With r2SCAN + T-matrix and Boltzmann transport, we obtain for Y_Mg in periclase (MgO) (defects of charge +1 at 1 × 10²⁰ cm⁻³, no scattering by free electrons or holes) (remark: this method missed its lab check on dopants that give free carriers; the defect's scattering is probably a little low) a LTC at 300 K with the defect modelled solely by changes in interatomic force constants of 45.2 W/m-K.

With r2SCAN-D4//ωB97X-D3(BJ), we obtain for gaseous AlH(iBu) (name: hydrido(isobutyl)aluminium) (remark: not checked against measurements) a vertical IP of 7.18 eV, an EA_v of 0.47 eV, an adiabatic electron affinity of 0.90 eV and a vertical detachment energy of the anion of 1.15 eV.

Calculations on the aqueous conversion of [La(C2H6O7P2)(H2O)6]⁺ (square antiprismatic, singlet, ligand bound by 2 phosphoryl O, protonated at alcohol O and phosphoryl O ×2) to [La(C2H6O7P2)(H2O)7]⁺ (capped square antiprismatic, singlet, ligand bound by 2 phosphoryl O, protonated at alcohol O and phosphoryl O ×2) (balanced by liquid water; ligand, in any protonation state: 1-hydroxyethane-1,1-diphosphonate) with r2SCAN-D4/SMD//B3LYP-D4 with no outer waters (remark: not checked against measurements) yield a standard Gibbs energy change (ΔG°, 25 °C) of -1.4 kJ mol⁻¹.

With transition-state theory on r2SCAN+rVV10, we obtain for the reaction Si-H* + BuSH → Si-SBu* + H2 (BuSH = butanethiol) on α-cristobalite SiO2(101) with 4.9 Si-H per nm² (1.63 nm² cell, gas at 10 Pa) (remark: this method missed its lab check on sticking probabilities) a lg(r_net / s⁻¹) per site, competing pathways excluded, T = 150 °C of -19.1, a lg(r_net / s⁻¹) per site, competing pathways excluded, T = 250 °C of -15.6, a lg(r_net / s⁻¹) per site, competing pathways excluded, T = 350 °C of -13.2 and a lg(r_net / s⁻¹) per site, competing pathways excluded, T = 450 °C of -11.5.

With r2SCAN, we obtain for an In atom (bonded to 5 O and 1 H; to 6 O without the defect; 2.21 Å from the defect) at an O vacancy holding two H (charge +2; as one H on metal and a hydroxyl; the missing O was bonded to 1 In and 2 Ga; nearest metals Ga at 1.9 Å, Ga at 2.1 Å, In at 2.3 Å, Zn at 2.9 Å and Zn at 3.1 Å) in amorphous InGaZnO4 (remark: such values missed their lab check, which had only other elements; a learned potential made the glass; includes a lasting rearrangement of the glass; the sign means little, as η is near 1) an indium-115 quadrupolar coupling C_Q of -224 MHz and a ηQ of 0.91.

With rev-vdW-DF2, we obtain for an ordered monolayer of the thiol C11H22S (R-SH → RS* + ½ H2, R = undec-10-enyl) on bare Cu(111) (5.21 molecules per nm², 2 per cell) (remark: this kind of calculation missed its lab check; without the metal adatoms that real thiolates bind) a monolayer thickness d between the uppermost atoms of the uncoated substrate and of the molecules, neglecting H of 13.7 Å.

With HSE06, we obtain for an O vacancy with added N near the interface of amorphous SiO2 on amorphous InGaZnO4 (model 2) (1.2 Å into the amorphous InGaZnO4 from interface 1) (remark: one site in one model; one charge is only metastable; the glass itself may hold the carrier; this method missed its lab check) a (0/-1) charge transition level above the a-InGaZnO4 VBM of 2.78 eV.

Calculations on an O atom (bonded to 2 In and 2 Zn; 3.80 Å from the defect) at interstitial H (charge -1; as a hydroxyl; nearest metals Ga at 2.5 Å, Ga at 2.6 Å, Ga at 2.6 Å, Ga at 2.6 Å and In at 2.6 Å) in amorphous In-Ga-Zn oxide (In:Ga:Zn = 1:2:1) with HSE06 on r2SCAN geometries (remark: such values missed their lab check; a learned potential made the glass; metals trap two of the electrons, and in HSE06 such forms are almost never as stable as charge +1) yield a ¹⁷O quadrupolar coupling constant C_Q of -1.49 MHz.

Calculations on the gas-phase reaction ZrPhCl3 → ZrCl3 + Ph with a collision-limit estimate on r2SCAN-D4//PBE0-D3(BJ) (remark: not checked against measurements) yield a log10 of an upper bound on the high-pressure rate constant in s⁻¹ at 200 °C of -16.2, a log10 of an upper bound on the high-pressure rate constant in s⁻¹ at 300 °C of -10.1 and a log10 of an upper bound on the high-pressure rate constant in s⁻¹ at 400 °C of -5.9.

With RPBE//r2SCAN+rVV10, we obtain for the etch step *MoF + *F → MoF2(g) (the Mo is an adatom, and takes F from the terrace) on Mo(110) with 0.9 F/nm² on the terrace (surface area of 1.12 nm² per cell) (remark: not checked against measurements) a reaction energy with the adsorbed products as the final state of 0.41 eV and a reaction energy to the most stable adsorbed product state found of -0.18 eV.

With ωB97M-V//ωB97X-D3(BJ), we obtain for the gas-phase dissociation TMDSO⁺ → CH3SiH(O)CH3⁺ (rearranged) + SiHMe2 (parent molecule: 1,1,3,3-tetramethyldisiloxane) (remark: not checked against measurements) a dissociation energy D_0 of 1.48 eV.

Calculations on Mn_Al in Al3Sc (space group Pm-3m) (Δμi ≤ 0 and vacancy E_f ≥ 0 as the only bounds on the rich limits, no limits from other compounds) with RPBE on r2SCAN geometries (remark: not checked against measurements) yield an E_sol(Mn), Al-rich, μ_Mn = E_bulk(Mn) of 0.36 eV and an E_sol(Mn), Sc-rich, μ_Mn = E_bulk(Mn) of -0.22 eV.

With harmonic transition-state theory on optB88-vdW//rev-vdW-DF2, we obtain for the surface dissociation step NCH2CH2N* + * → NCH2CHN* + H* on Al/Ni-terminated NiAl(110) (remark: the same calculation in rev-vdW-DF2 missed its lab check on barriers) a lg(k_fwd/s⁻¹) at 200 °C of 4.2, a lg(k_fwd/s⁻¹) at 300 °C of 5.7, a lg(k_fwd/s⁻¹) at 400 °C of 6.9 and a log10 of the backward rate constant in site⁻¹ s⁻¹ at 300 °C and unit coverages of 8.0.

With r2SCAN on r2SCAN+rVV10 geometries, we obtain for one triplet O2 molecule in SiOCN glass (H atomic fraction 11%, model stoichiometry Si40O40N18C10H14) (at one cell's bottleneck, in a ring of 9 Si, 2 C, 4 N and 3 O atoms, centred 1.97 Å from the nearest atom of the undisturbed glass, closest contact O to H 2.37 Å) (remark: not checked against measurements; the glass is a bond-switching model; the search can miss sites where the gas takes an electron or reacts) an activation energy for permeation, from the gas phase to the top of the easiest path through the glass of 0.98 eV and an Ea for diffusion (highest transition state on the easiest route through the glass vs. the most stable site) of 1.10 eV.

With LAK on r2SCAN geometries, we obtain for an In atom (bonded to 6 O; 2.49 Å from the defect) at interstitial H (charge +1; as a hydroxyl; nearest metals Zn at 2.4 Å, Zn at 2.4 Å, In at 2.5 Å, Zn at 2.8 Å and In at 2.9 Å) in amorphous In-Ga-Zn-O (In:Ga:Zn = 5:1:6) (remark: such values missed their lab check, which had only other elements; a learned potential made the glass) an indium-115 quadrupolar coupling C_Q of 277 MHz.

With r2SCAN+rVV10, we obtain for acetic acid adsorbed on Si0.5Ge0.5(100)-(2×1), with one H on each dimer atom (molecular adsorption, coverage 0.82 nm⁻²) (remark: one random arrangement of the alloy; at best metastable, as a reacted form is lower in r2SCAN+rVV10) a q_ads (Bader, net) of -0.03 e and an adsorbate-induced shift of the vacuum level of -0.40 eV.

Calculations on the gas-phase dissociative ionization e⁻ + Si(OMe)3(OiPr) → Si(OMe)3 + OiPr⁺ (rearranged) + 2 e⁻ with r2SCAN-D4//ωB97X-D3(BJ) (remark: not checked against measurements) yield a thermochemical reaction threshold ΔE(0 K) of 10.74 eV.

With PBEsol ΔSCF on r2SCAN+rVV10 geometries, we obtain for a surface Co atom (bonded to H and 9 Co; level with the adsorbate-free surface's top heavy atom; one of 4 alike) beside reacted H2S (split into S (on Co) and 2 × H (on Co)) on adsorbate-free Co(0001) (adsorbed at an areal density of 1.19/nm²) (remark: other products may be lower; about the mean of a spin-split line) a cobalt 2p3/2 core-electron binding energy shift (ΔCEBE) from the same level in the substrate of -0.15 eV.

Calculations on a free-standing (111) film of 5 cation layers cut from cubic P-43m HfO2 (at +3% biaxial strain, bare, held to its symmetry) with r2SCAN+rVV10 (remark: not checked against measurements; keeps its phase only while its symmetry is held) yield a d_1,2 (cation layers numbered from the P+ surface) of 2.789 Å, a d_2,3 (cation layers numbered from the P+ surface) of 2.832 Å, a d_3,4 (cation layers numbered from the P+ surface) of 2.828 Å and a d_4,5 (cation layers numbered from the P+ surface) of 2.785 Å.

Calculations on atomic O on the stepped Ru(10-15) surface (1.0 O atoms/nm², most stable site) with BEEF-vdW on rescaled rev-vdW-DF2 geometries (remark: the same calculation in rev-vdW-DF2 missed its lab check on pure metals) yield a ΔE_O = E(O*) − E(*) − [E(H2O, gas) − E(H2, gas)] of -0.68 eV.

With r2SCAN, we obtain for Mn at the Mo(110)/α-quartz SiO2(0001) coincidence interface with O-terminated SiO2 (energetically preferred site, 1.19 nm² of interface per solute atom, 17:6 surface cells matched at 4.7°, mismatch strain of -0.9% and -4.3% taken up by SiO2) (remark: an idealized interface, with no sites tried inside the SiO2; the partner has distorted) a shortest Mn-O distance from the solute of 2.02 Å, a shortest Mn-Mo distance from the solute of 2.65 Å, a net atomic charge of the Mn solute (Bader) of 0.54 e, a Hirshfeld magnetic moment on the Mn solute atom of 3.65 Bohr magnetons and a Voronoi volume VV of solute Mn of 15.2 Å3.

With binary-encounter-Bethe (BEB) theory on Hartree-Fock orbitals with an ωB97M-V threshold, we obtain for gaseous SiHFCl (name: chlorofluorosilyl radical) (remark: not checked against measurements) an electron energy at the peak of the ionisation cross section of 76 eV.

Calculations on the initial uptake of bis(ethylcyclopentadienyl)ruthenium after the inhibitor acetic acid (100 Pa; a full layer wherever it stays) on TiN(111), with a full layer of O in the places of the next N, and H on one O in three versus methylated amorphous SiO2 (a model of SiOCH), with 2.8 Si-CH3 and 1.4 OH per nm² (gas-phase precursor at a pressure of 10 Pa) with transition-state theory on optB88-vdW//r2SCAN+rVV10 (no better than guessing on published processes) (remark: r2SCAN+rVV10 missed its lab check on sticking probabilities; first steps on ideal surfaces, not a film's selectivity; one patch of a glass that a learned potential made; the slab may have a lower form; this approach missed its lab check on selectivity; uptake on oxidised TiN is rough) yield a base-10 logarithm of the oxidized-TiN-to-SiOCH uptake rate ratio at 250 °C of 9.1 and a base-10 logarithm of the oxidized-TiN-to-SiOCH uptake rate ratio at 350 °C of 6.8.

With LAK on r2SCAN geometries, we obtain for 0.781 at.% N-substituted Ge (Fd-3m, impurity density 3.4×10²⁰ cm⁻³) (periodic charge-neutral doping, pristine r2SCAN lattice constants, SOC not included, using the L-valley conduction band edge) (remark: not checked against measurements; one dopant per cell can't show mixed charge states) a number of free carriers each dopant contributes to the host bands of 0.00.